DFT results

Calculations on a single silver adatom at an A-type step, with its square microfacet, on Rh(111) with DFT-PBEsol yield a d_NN(Rh) at the step foot of 2.72 Å, a Bader charge at the foot of the step of 0.08 e and an unsigned Hirshfeld atomic spin moment at the foot of the step of 0.00 μ_B.